When monoclinic Sn2Ca3Li4N6 [C2/m] is calculated with r2SCAN, the formation energy is -0.6 eV per atom.
We ran r2SCAN+U on triclinic UCu2NaBr8 [P-1] and found that its formation energy is -1.1 eV per atom.
We ran r2SCAN+rVV10 on triclinic C12H11BrO4 [P-1] and found that its formation energy is -0.3 eV per atom.
When hexagonal In3ScY5 [P-62m] is calculated with r2SCAN, the formation energy is -0.5 eV per atom.